Crystal; Case; Theory; Remark; Result
orthorhombic Hf0.5Zr0.5O2 between TiN(111) electrodes with 5.6 more O per nm²; "N atom (bonded to 6 Ti at 2.06 to 2.16 Å; 1.0 Å into the electrode from the electrode's outer plane that the polarization points towards) in a stack"; LAK ΔSCF on r2SCAN geometries; "atoms' shifts narrowly missed their lab check; one small model of the interface; the oxide has a head-to-head domain wall"; "BE(N 1s) from the Fermi level after calibration against a single measured line 397.57 eV; N 1s CLS vs. mean BE inside the electrode 0.67 eV"
Mo(110) (clean surface); N atom (bonded to 2 C, and to Mo of the surface) of intact adsorbed 1,2,4-triazole, at a coverage of 0.89/nm²; r2SCAN ΔSCF on r2SCAN+rVV10 geometries; its lab check passed, but had no case like this; N 1s core-electron binding energy (CEBE) from E_F on a scale anchored to one measured line 398.20 eV
hydroxylated β-Ga2O3(010) surface with 5.8 terminal and 5.8 bridging OH groups per nm²; "N atom (in C6H18HfN3; bonded to 2 C and Hf; one of 2 alike) of the adsorbed product of the step O-H* + Hf(NMe2)4 → O-Hf(NMe2)3* + HNMe2, at a coverage of 0.73/nm²"; HSE06 ΔSCF on r2SCAN+rVV10 geometries; "its lab check passed, but had no case like this; the product may have lower forms"; N 1s XPS binding energy referred to the vacuum level of the surface before adsorption and calibrated to a single measured peak 402.10 eV
α-SiO2(0001) (quartz) with 9.7 geminal Si–OH groups per nm²; "N atom (in C12H33N4Zr; bonded to 2 C and Zr; one of 3 alike) of reacted Zr(NEtMe)4 (turned into C12H33N4Zr (with H from the slab, on O)), at a coverage of 0.70/nm²"; HSE06 ΔSCF on r2SCAN+rVV10 geometries; "its lab check passed, but had no case like this; other products may be lower"; N 1s XPS binding energy referred to the vacuum level of the surface before adsorption and calibrated to a single measured peak 402.67 eV
β-Si3N4(0001) (6.0 NH2/nm², 6.0 NH/nm²); "N atom (in C6H19HfN4; bonded to 2 H and N; accepting an H bond from N) of the adsorbed product of the step N-Hf(NEtMe)3* + N2H4 → N-Hf(NEtMe)2(NHNH2)* + HNEtMe (earlier: Hf(NEtMe)4 binds at N-H and loses NEtMe as HNEtMe), at a coverage of 0.67/nm²"; PBEsol ΔSCF on r2SCAN+rVV10 geometries; "its lab check passed, but had no case like this; the product may have lower forms"; "N 1s XPS binding energy referred to the vacuum level of the surface before adsorption and calibrated to a single measured peak 403.86 eV; N 1s relative binding energy (substrate line set to zero) 3.30 eV"
amorphous InGaZnO4 bearing 6.9 OH groups per square nanometer; "N atom (in C8H25N4Sn; bonded to 2 C and Sn, and to Ga of the surface) of reacted Sn(NMe2)4 (turned into C8H25N4Sn (with H from the slab, on Ga and O)), at a coverage of 0.86/nm²"; HSE06 ΔSCF on r2SCAN+rVV10 geometries; "its lab check passed, but had no case like this; one small patch, and a learned potential made the glass; the surface is metastable, as it has a lower form; other products may be lower"; N 1s XPS binding energy referred to the vacuum level of the surface before adsorption and calibrated to a single measured peak 404.10 eV
bare cubic TaN(100), distorted; "surface N atom (bonded to Ta, and to 2 Si of the adsorbate; 1.3 Å above the adsorbate-free surface's top heavy atom) beside reacted trisilylamine (split into SiH2 (on N and Ta), 3 × H (on Ta) and H4NSi2 (on N and Ta)), coverage 0.65 per nm²"; r2SCAN ΔSCF on r2SCAN+rVV10 geometries; "its lab check passed, but had no case like this; the thin slab distorts; the surface is metastable, as it has a lower form; the slab is probably too thin, so it may be 0.4 eV off; other products may be lower"; "N 1s core-electron binding energy (CEBE) from E_F on a scale anchored to one measured line 396.67 eV; N 1s relative binding energy (substrate line set to zero) -1.75 eV; N 1s CLS in the initial-state approximation, relative to the substrate peak -2.33 eV; final-state component of the N 1s CLS (referenced to the substrate line) 0.58 eV"
hydroxylated (-111) surface of monoclinic HfO2 with 2.3 terminal and 2.3 bridging OH groups per nm²; "N atom (in C4H13HfN2O; bonded to 2 C and Hf, and to Hf of the surface; one of 2 alike) of the adsorbed product of the step O-Hf(NMe2)3* + H2O → O-Hf(NMe2)2(OH)* + HNMe2 (earlier: Hf(NMe2)4 binds at O-H and loses NMe2 as HNMe2), at a coverage of 0.76/nm²"; HSE06 ΔSCF on r2SCAN+rVV10 geometries; "its lab check passed, but had no case like this; the product may have lower forms"; N 1s XPS binding energy referred to the vacuum level of the surface before adsorption and calibrated to a single measured peak 403.25 eV